Calculated properties

Within r²SCAN+rVV10, Mg-doped antipolar orthorhombic Pbca Hf₀.₅Zr₀.₅O₂ with 6.25% Mg on the cation sites and 3.12% charge-compensating O vacancies on the O sites (in-plane cell vectors of the polar phase's (001) plane scaled by +2% biaxial strain, own orientation of lowest energy, one special quasi-random Hf₁₅Zr₁₅Mg₂O₆₂ cell) is found to have a Bader charge of Mg (average) of 1.77 e, a Bader charge of Hf (average) of 2.73 e, a Bader charge of Zr (average) of 2.68 e and a Bader charge of O (average) of -1.36 e.
Within PBEsol ΔSCF on r²SCAN+rVV10 geometries, a surface Si atom (bonded to 3 O, and to C of the adsorbate; 3.3 Å below the adsorbate-free surface's top heavy atom) beside reacted CF2 (inserted into a surface Si-O bond) on am-SiO₂ with a surface F concentration of 4.1 at./nm² (coverage = 0.69/nm2) (remark: its lab check passed, but had no case like this; one small patch, and a learned potential made the glass; the surface is metastable, as it has a lower form; other products may be lower) is found to have a BE(Si 2p3/2) relative to E_vac of the surface prior to adsorption (single-line experimental calibration) of 108.72 eV and a silicon 2p3/2 core-electron binding energy shift (ΔCEBE) from the same level in the substrate of -0.53 eV.
The reaction Sc* + 3 F* + 2 iPrOH(g) → Sc vacancy + ScF(OiPr)2(g) + 2 HF(g) at a top Sc atom (originally bonded to 5 F) on fivefold-coordinated site on ScF₃(100) (1.62 nm^2 surface supercell) was studied in r²SCAN+rVV10 (remark: this method missed its lab check on which materials etch; includes a rearrangement of the surface; the vacancy's form may be peculiar to r2SCAN+rVV10), where its ΔE_rxn per atom removed (overall reaction) equals 6.43 eV.
Within PBEsol on HSE06 geometries, an O vacancy (charge +1; spin moment 1 μB; 1.8 Å into the amorphous ZrO2 from the interface; nearest its centre are O at 2.0 Å, Zr at 2.2 Å and O at 2.3 Å) in a stack of a-ZrO₂/a-Al₂O₃ stack (remark: atoms' shifts narrowly missed their lab check; one small model of the interface) is found to have an initial-state contribution to the defect-induced O 1s binding-energy shift of an atom 2.0 Å from the defect's center of 0.47 eV, an initial-state contribution to the defect-induced Zr 3d binding-energy shift of an atom 2.2 Å from the defect's center of -0.09 eV, a defect-induced initial-state O 1s binding-energy shift for one atom 2.3 Å from the defect center (lower-valued of 2 site types at that distance) of 0.46 eV, a defect-induced ΔEB(O 1s) (initial state, one atom 2.3 Å from the defect center, higher of 2 distinct values there) of 0.52 eV, an initial-state contribution to the defect-induced Zr 3d binding-energy shift of an atom 2.3 Å from the defect's center of 0.25 eV and an initial-state contribution to the defect-induced O 1s binding-energy shift of an atom 2.4 Å from the defect's center of 0.66 eV.
The ligand transfer F* + Hacac → acac* + HF, which hands acac to a top Al atom (originally bonded to 5 F) on amorphous AlF3 (1.39 nm² cell) was studied in transition-state theory on RPBE//r²SCAN+rVV10 (remark: r2SCAN+rVV10 missed its lab check on barriers; a higher saddle may lie on the way; a lower path may exist; one site of one small amorphous model; the barrier may be largely the molecule's release from another site; the products lie above the transition state), where its log10(k/s⁻¹) from the adsorbed state at 150 °C equals -0.8, its log10(k/s⁻¹) from the adsorbed state at 250 °C equals 2.0 and its log10(k/s⁻¹) from the adsorbed state at 350 °C equals 3.8.
Vanadium diffusing by the vacancy mechanism in Re in P6₃/mmc (replacing rhenium, with a rhenium-site vacancy as its partner) was studied in r2SCAN meta-GGA, where its Q_Bader(V), lowest-energy state equals 1.08 e, its μ(V) in the lowest-energy state equals 0 Bohr magnetons, its ΔV_rel (ground state) equals -5.6 Å3 and its shortest V-Re distance in the lowest-energy state equals 2.63 Å.
Within DFT-LDA, tetragonal P42/nmc Hf₀.₅Zr₀.₅O₂ with Ti substituting 12.5% of the cations (in-plane cell vectors of the polar phase's (001) plane scaled by 0% biaxial strain, own orientation of lowest energy, one special quasi-random Hf₁₄Zr₁₄Ti₄O₆₄ cell) (remark: the same calculation in r2SCAN+rVV10 missed its lab check; the tetragonal cell is distorted, and is tetragonal only on average) is found to have a total energy difference with respect to the Pca2_1 ferroelectric film of 29.8 meV per formula unit.
Within rev-vdW-DF2, Ru(C2H5)Cp(CO)2 adsorbed on Ru(0001) precovered with 7.5 CO per nm² (cell cross-section 1.59 nm^2) (remark: this method missed its lab check on clean surfaces) is found to have an adsorption energy ΔE_ads (exothermic negative) of -2.50 eV and a change in E_ads with respect to the pristine surface (positive = less strongly bound) of 0.31 eV.
Within LAK on r²SCAN geometries, an O atom (bonded to 3 In; 2.22 Å from the defect) at interstitial H (charge -1; as a hydroxyl; nearest metals Zn at 2.5 Å, In at 2.6 Å, In at 2.7 Å, In at 2.7 Å and In at 2.7 Å) in amorphous phase of InGaZnO₄ (3 K/ps quench) (remark: such values missed their lab check; a learned potential made the glass; metals trap two of the electrons, and in HSE06 such forms are almost never as stable as charge +1; includes a lasting rearrangement of the glass) is found to have a ¹⁷O quadrupole coupling C_Q (eQV_zz/h) of 4.76 MHz.
The reaction O-H* + O-TaCl4* → (O)2TaCl3* + HCl (later ligand exchange; following O-H* + TaCl5 → O-TaCl4* + HCl; the grafted Ta is bonded to one O and two OH of the surface) on hydroxylated α-Al2O3(0001), with 15.3 bridging OH per nm² (1.37 nm² cell) was studied in HSE06-D3(BJ)//r²SCAN+rVV10 (remark: not checked against measurements), where its reaction energy including product desorption equals 0.79 eV, its energy change of reaction to the separated products at the most favorable site identified equals 0.60 eV, its ΔE_rxn (adsorbed products, before desorption) equals 0.37 eV and its energy needed to release the adsorbed product into the gas phase equals 0.42 eV.
Within r²SCAN+rVV10, wurtzite ZnS with Ca on 8.33% of the cation sites (stress-free, one quasi-random Zn44Ca4S48 cell) (remark: not checked against measurements) is found to have a thickness-mode electromechanical coupling coefficient kt² of 3.9 %.
Within r²SCAN-D4/SMD//B3LYP-D4, the aqueous cleavage of the Si-N bond of Si(NH2)2-NH in the ring Si(NH2)2NH(SiH2NH)3 (a cluster model of silicon nitride) by HF2⁻ (3 further explicit waters, etchant at 1 mol/L, associative path) (remark: this method missed its lab check; the change with temperature is unreliable; probably overstates the barrier, as another protonated group would leave first; ωB97M-V's Si-N barriers are far below those from measured etch rates) is found to have a log10 of the per-bond transition state theory rate in s⁻¹ at 80 °C in 1 M etchant of 4.9.
Au on Hf's site in HfZrO4 in P21 (an ordered alloy) was studied in r2SCAN meta-GGA (remark: the spin is unsure), where its N_unpaired (q = +1) equals 0.0, its N_unpaired (q = 0) equals 1, its N_unpaired (q = -1) equals 0.0, its N_unpaired (q = -2) equals 1, its N_unpaired (q = -3) equals 0.0 and its μ_Au in the PAW sphere at defect charge state q = 0 equals 0.33 Bohr magnetons.
Within r²SCAN+rVV10 on rescaled r²SCAN geometries, interstitial chlorine (Clᵢ) diffusion in AlTi₂N in P6₃/mmc (remark: not checked against measurements) is found to have an activation energy for migration in the (001) plane neglecting zero-point energy of 1.49 eV and a migration energy Em within the (001) plane including r2SCAN ZPE of 1.47 eV.
Substitutional arsenic complexed with a single vacancy in Ge (at the measured lattice, charge -1, atom: As with 3 Ge at 2.48 Å, part of the defect) was studied in r2SCAN meta-GGA (remark: the ground state's spin is unsure), where its QTAIM atomic charge of As in the ground state equals -0.32 e.
the reaction SiH2Cl2* → SiH2Cl* + Cl* on Si-terminated MnP-type RhSi(011) (axes b < a < c) precovered with 12.6 Si per nm² (1.58 nm² cell) was studied in harmonic transition-state theory on RPBE//rev-vdW-DF2 (remark: the surface itself rearranges; the search may have missed a lower arrangement of the layer), where its log10 of the reverse reaction rate per site in s⁻¹ at unit coverages and 300 °C equals -1.1.